formula  space group  case  functional  remark  surface energy σ [J/m2]
HfInIr2(1 0 0)  I4/mmm  6.4-Å-thick slab  r2SCAN+D3(BJ)+SOC  doubtful: it includes the strain energy of another functional's geometry  2.55
Pb3Se2Sn2Te3(11-20)  R3m  6.6-Å-thick slab  DFT-r2SCAN  -  0.39
Sr7Ca3  P-1  (100) surface, 11.1 Å film  PET-MAD-S 1.6 (machine-learned potential)  -  0.46
BiFO2Pb(0 1 0)  P21/m  7.7-Å-thick slab  SevenNet-l3i5 (machine-learned potential)  -  0.25
RhCu4Al5  P4/m  (110) surface, 9.3 Å film  DFT-PBEsol  -  1.71
Ag3Al2Au8(0 1 0)  Cmmm  22.4-Å-thick slab  r2SCAN+SOC  doubtful: it includes the strain energy of another functional's geometry  1.14
InSn2Te4(1 1 0)  I-42d  7.4-Å-thick slab  DFT-r2SCAN  -  0.28
Co2La6Pd(11-20)  P-31m  3.5-Å-thick slab  DFT-r2SCAN  -  0.81